Calculated properties

Task: estimate the harmonic transition-state theory on rev-vdW-DF2 result for the reaction MoCp2Cl2* → Mo(cyclo[CCHCHCHCH])CpCl2* + H* on Mo(110) precovered with 14.3 Al per nm² (1.75 nm² cell) (remark: this method missed its lab check on clean surfaces' barriers; may be too fast, as any rise to the separated fragments isn't counted).
Answer: log10 of the forward rate constant in s⁻¹ (200 °C) 7.8, log10 of the forward rate constant in s⁻¹ (300 °C) 8.5, log10 of the forward rate constant in s⁻¹ (400 °C) 9.0 and log10 of the reaction probability per collision from the gas (300 °C) 0.0

Task: estimate the harmonic transition-state theory on rev-vdW-DF2 result for N2O(ads) → NO(ads) + N(ads) on MeCp-covered Ru(0001) (1.9 MeCp/nm²) (simulation cell of 1.59 nm² in the surface plane) (remark: this method missed its lab check on clean surfaces' barriers).
Answer: log10 of the forward rate constant in s⁻¹ (200 °C) 11.1, log10 of the forward rate constant in s⁻¹ (300 °C) 11.4, log10 of the forward rate constant in s⁻¹ (400 °C) 11.6, log10 of the backward rate constant in s⁻¹ (300 °C, per site at unit coverages) -7.5 and log10 of the reaction probability per collision from the gas (300 °C, if the layer doesn't block it) 0.0

Q: What does harmonic transition-state theory on RPBE//rev-vdW-DF2 give for the reaction Ir(Me-amd)(CO)2* → Ir(Me-amd)(CO)* + CO* on Ir(111) precovered with 1.9 Me-amd per nm² (1.61 nm² cell, Me-amd: N,N'-dimethylacetamidinate) (remark: may be too fast, as any rise to the separated fragments isn't counted; the reactant is unbound in this method, so this means little)?
A: The log10 of the forward rate constant in s⁻¹ (200 °C) is 11.4, the log10 of the forward rate constant in s⁻¹ (300 °C) is 11.6 and the log10 of the forward rate constant in s⁻¹ (400 °C) is 11.8.

Task: estimate the harmonic transition-state theory on r²SCAN+rVV10//rev-vdW-DF2 result for the reaction Rh(EtCp)(chd)* → Rh(cyclo[C(CHCH3)CHCHCHCH])(chd)* + H* on Rh(111) precovered with 7.6 O per nm² (1.57 nm² cell, chd: 1,3-cyclohexadiene) (remark: the same calculation in rev-vdW-DF2 missed its lab check on clean surfaces' barriers; the energy of spin polarization is rev-vdW-DF2's; the layer rearranges into a lower form than its reference; includes a transfer of charge that depends on the cell, and is probably overstated; the layer has a lower arrangement that the search missed; the barrier may be too high, as the path starts above the reactants' lowest state; counts from the reactant's rearranged layer; the top may be too high, as its layer is in a higher form than the reactant's; the search may have missed a lower arrangement of the layer; the slab's lower magnetic state isn't used; may be too fast, as any rise to the separated fragments isn't counted).
Answer: log10 of the forward rate constant in s⁻¹ (200 °C) 11.2, log10 of the forward rate constant in s⁻¹ (300 °C) 11.3 and log10 of the forward rate constant in s⁻¹ (400 °C) 11.4